We ran ωB97M-V//ωB97X-D3(BJ) on gaseous Zn(vinyl)2 (name: divinylzinc) and found that its energy change of the cation on relaxation from the neutral geometry is -0.50 eV. When a H interstitial defect (H_i) in cubic AlMo3 [Pm-3n, #223] (additional low-lying site, H in 4-fold Mo coordination, offset by 1.75 Å from the nearest unrelaxed Mo position) is calculated with DFT-r2SCAN, the QTAIM atomic charge q(H) is -0.54 e and the QTAIM atomic basin volume of H is 3.5 Å^3. We ran harmonic transition-state theory on RPBE//rev-vdW-DF2 on the reaction MoCl2* → MoCl* + Cl* on Mo(111) and found that its decadic logarithm of the forward rate coefficient in s⁻¹ at 200 °C is 9.1, its decadic logarithm of the forward rate coefficient in s⁻¹ at 300 °C is 9.7, its decadic logarithm of the forward rate coefficient in s⁻¹ at 400 °C is 10.2 and its log10 of the reverse rate constant in s⁻¹ at 300 °C, per site at unit coverages is 9.5. When gaseous InH3(C2H4) (name: (ethylene)trihydridoindium) is calculated with ωB97M-V//ωB97X-D3(BJ) (remark: not checked against measurements), the vertical ionization energy is 10.06 eV, the adiabatic ionization energy (rearranged cation) is 7.54 eV, the adiabatic electron affinity Eea is 0.46 eV and the anion VDE is 1.75 eV.